formula  case  functional  remark  mean anion shift relative to the cation sublattice [angstrom]  effective anion charge averaged over the switching path [e]
polar orthorhombic (Pca21) HfO2 with Sc on 6.25% of the cation sites and compensating vacancies on 1.56% of the O sites  (111) film at 0% biaxial strain, one quasi-random Hf30Sc2O63 cell, uniform polarization reversal with the polar and spacer layers swapping roles  r2SCAN+rVV10  -  0.548  -1.95
HfO2 in the polar orthorhombic Pca2_1 structure with Al replacing 6.25% and Gd replacing 6.25% of the cations, charge-balanced by vacancies on 3.12% of the O sites  stress-free boundary conditions, one quasirandom Hf28Al2Gd2O62 simulation cell, whole-cell polarization switching that swaps polar and spacer layers  r2SCAN+rVV10  the polar phase is strongly distorted  0.360  -1.97
wurtzite GaN co-doped with Be (8.33% of cation sites) and Zr (8.33% of cation sites)  zero stress, single Ga40Be4Zr4N48 SQS, homogeneous polarization switching via the nonpolar h-BN-like phase  r2SCAN+rVV10  -  1.237  -2.97
Al-substituted polar orthorhombic HfO2 with Al on 12.5% of cation sites and 3.12% of the O sites vacant to compensate it  ε = -2% (biaxial), (111) film, Hf28Al4O62 SQS supercell, uniform P reversal, spacer and polar layers trading places  r2SCAN+rVV10  a more distorted form of the stress-free polar phase is lower  0.403  -1.95
Y-substituted polar orthorhombic HfO2 with Y on 6.25% of cation sites and 1.56% of the O sites vacant to compensate it  (111)-oriented film at -1% epitaxial strain, biaxial, one Hf30Y2O63 special quasirandom structure, uniform switching through the t-phase  r2SCAN+rVV10  -  0.547  -1.95
La-substituted polar orthorhombic HfO2 with La on 6.25% of cation sites and 1.56% of the O sites vacant to compensate it  (001)-oriented film at -3% epitaxial strain, biaxial, one Hf30La2O63 special quasirandom structure, uniform switching through the t-phase  r2SCAN+rVV10  the tetragonal structure is distorted  0.563  -2.05
La-substituted polar orthorhombic Hf0.5Zr0.5O2 with La on 12.5% of cation sites and 3.12% of the O sites vacant to compensate it  biaxially strained (+2%) (111) film, single Hf14Zr14La4O62 SQS, coherent polarization reversal, O-crossing path through Pbcm (cation planes traversed)  r2SCAN+rVV10  the polar phase is strongly distorted; includes an atom's hop to another site  0.895  -2.00
polar orthorhombic (Pca21) ZrO2 with Er on 6.25% of the cation sites and compensating vacancies on 1.56% of the O sites  (001) film at 0% biaxial strain, one quasi-random Zr30Er2O63 cell, uniform polarization reversal through the tetragonal structure  r2SCAN+rVV10  -  0.532  -1.97
cation-deficient wurtzite Al0.75Sc0.25N with 2.08% of cation sites vacant to compensate Zr on 6.25% of cation sites  (0001) thin film, in-plane biaxial strain -2%, one Al32Sc12Zr3N48 quasirandom supercell, homogeneous ferroelectric switching along the path through the planar h-BN-like configuration  r2SCAN+rVV10  -  1.091  -2.96
Mg-substituted polar orthorhombic HfO2 with Mg on 6.25% of cation sites and 3.12% of the O sites vacant to compensate it  biaxially strained (-2%) (111) film, single Hf30Mg2O62 SQS, coherent polarization reversal, O-crossing path through Pbcm (cation planes traversed)  r2SCAN+rVV10  -  0.714  -2.00
Sc/H co-substituted polar orthorhombic HfO2, Sc at 6.25% of the cation sublattice and H at 3.12% of the anion sublattice  stress-free boundary conditions, one quasirandom Hf30Sc2O62H2 simulation cell, whole-cell polarization switching that swaps polar and spacer layers  r2SCAN+rVV10  -  0.563  -1.91
Zn-substituted polar orthorhombic ZrO2 with Zn on 3.12% of cation sites and 1.56% of the O sites vacant to compensate it  ε = -2% (biaxial), (001) film, Zr31ZnO63 SQS supercell, uniform P reversal, spacer and polar layers trading places  r2SCAN+rVV10  -  0.582  -2.05
wurtzite AlN co-doped with In (8.33% of cation sites) and La (8.33% of cation sites)  zero stress, single Al40In4La4N48 SQS, homogeneous polarization switching via the nonpolar h-BN-like phase  r2SCAN+rVV10  -  1.209  -2.96
Al,V-codoped polar orthorhombic ZrO2 (Pca2₁) with 3.12% Al and 3.12% V on the cation sites  no applied stress, one quasirandom Zr30AlVO64 supercell, single-domain homogeneous reversal, Pbcm-mediated, O crossing from one side of the cation planes to the other  r2SCAN+rVV10  -  0.780  -2.03
polar orthorhombic (Pca21) Hf0.5Zr0.5O2 with Al on 3.12% of the cation sites and H on 1.56% of the anion sites  stress-free, one quasi-random Zr16Hf15AlO63H cell, uniform polarization reversal with oxygen crossing the cation planes, through Pbcm  r2SCAN+rVV10  -  0.713  -2.03
HfO2 in the polar orthorhombic Pca2_1 structure with N substituted on 1.56% and H on 1.56% of the anion sites  zero stress, Hf32O62NH supercell, homogeneous switching via Pbcm with O atoms crossing the cation planes  r2SCAN+rVV10  -  0.694  -2.01
polar orthorhombic (Pca21) ZrO2 with Lu on 6.25% of the cation sites and compensating vacancies on 1.56% of the O sites  (111) film at 0% biaxial strain, one quasi-random Zr30Lu2O63 cell, uniform polarization reversal through the tetragonal structure  r2SCAN+rVV10  -  0.536  -1.97
Tm-substituted polar orthorhombic HfO2 with Tm on 6.25% of cation sites and 1.56% of the O sites vacant to compensate it  stress-free boundary conditions, one quasirandom Hf30Tm2O63 simulation cell, whole-cell polarization switching that swaps polar and spacer layers  r2SCAN+rVV10  -  0.543  -1.94
polar orthorhombic (Pca21) HfO2 with In on 6.25% of the cation sites and compensating vacancies on 1.56% of the O sites  (111) film at 0% biaxial strain, one quasi-random Hf30In2O63 cell, uniform polarization reversal with oxygen crossing the cation planes, through Pbcm  r2SCAN+rVV10  -  0.706  -2.04
w-GaN:Lu with Lu at 33.3% of cation sites  (0001) thin film, in-plane biaxial strain +3%, one Ga32Lu16N48 quasirandom supercell, homogeneous ferroelectric switching along the path through the planar h-BN-like configuration  r2SCAN+rVV10  -  0.988  -3.16
La-substituted polar orthorhombic HfO2 with La on 12.5% of cation sites and 3.12% of the O sites vacant to compensate it  biaxially strained (+2%) (001) film, single Hf28La4O62 SQS, coherent polarization reversal, O-crossing path through Pbcm (cation planes traversed)  r2SCAN+rVV10  the polar phase is strongly distorted; includes an atom's hop to another site  0.864  -2.04
wurtzite AlN co-doped with Li (2.08% of cation sites) and Si (4.17% of cation sites)  zero stress, single Al45Si2LiN48 SQS, homogeneous polarization switching via the nonpolar h-BN-like phase  r2SCAN+rVV10  -  1.173  -2.97
Ca,Nb-codoped polar orthorhombic ZrO2 (Pca2₁) with 3.12% Ca and 6.25% Nb on the cation sites  no applied stress, one quasirandom Zr29Nb2CaO64 supercell, single-domain homogeneous reversal, Pbcm-mediated, O crossing from one side of the cation planes to the other  r2SCAN+rVV10  -  0.695  -2.02
Ba-substituted polar orthorhombic Hf0.5Zr0.5O2 with Ba on 6.25% of cation sites and 3.12% of the O sites vacant to compensate it  biaxially strained (+2%) (111) film, single Hf15Zr15Ba2O62 SQS, coherent polarization reversal, O-crossing path through Pbcm (cation planes traversed)  r2SCAN+rVV10  the polar phase is strongly distorted  0.772  -2.03
polar orthorhombic (Pca21) ZrO2 with Ca on 6.25% of the cation sites and Nb on 12.5% of the cation sites  stress-free, one quasi-random Zr26Nb4Ca2O64 cell, uniform polarization reversal through the tetragonal structure  r2SCAN+rVV10  -  0.558  -1.98
polar orthorhombic (Pca21) Hf0.5Zr0.5O2  (101) film at -2% biaxial strain, one quasi-random Hf16Zr16O64 cell, uniform polarization reversal with the polar and spacer layers swapping roles  r2SCAN+rVV10  -  0.603  -1.97
wurtzite GaN co-doped with Ca (8.33% of cation sites) and Sn (8.33% of cation sites)  zero stress, single Ga40Ca4Sn4N48 SQS, homogeneous polarization switching via the nonpolar h-BN-like phase  r2SCAN+rVV10  -  1.271  -2.99
Ge,Ce-codoped polar orthorhombic Hf0.5Zr0.5O2 (Pca2₁) with 3.12% Ge and 3.12% Ce on the cation sites  stress-free boundary conditions, one quasirandom Hf15Zr15GeCeO64 simulation cell, whole-cell polarization switching that swaps polar and spacer layers  r2SCAN+rVV10  -  0.528  -1.94